Calculated properties

When the point defect In(Ge) in SnGeSi6 (space group P-42m) (1/4 substitution) is calculated with DFT-r2SCAN, the computed maximum gap around the Fermi energy is 0.209 eV and the computed highest occupied to lowest unoccupied eigenvalue gap is 0.000 eV. When the point defect Si(B) in AlBN2 (space group Pmc2_1) (1/16 substitution) is calculated with PBE+D4, the computed maximum gap around the Fermi energy is 2.456 eV and the computed highest occupied to lowest unoccupied eigenvalue gap is 0.841 eV.